Simulation summary

single Ni adatom on 1.5% biaxially tensile-strained Ru(0001) / RPBE (remark: the same calculation in r2SCAN+rVV10 missed its lab check on metal adatoms) / adsorption energy from the free atom (negative if bound): -3.661 eV
single Al adatom on 3% biaxially tensile-strained Cu(100) / GGA-PBEsol (remark: the same calculation in r2SCAN+rVV10 missed its lab check on metal adatoms) / adsorption energy from the free atom (negative if bound): -3.881 eV
V/Zn(0001) (single adatom) / GGA-PBEsol (remark: the same calculation in r2SCAN+rVV10 missed its lab check on metal adatoms) / adsorption energy from the free atom (negative if bound): -2.628 eV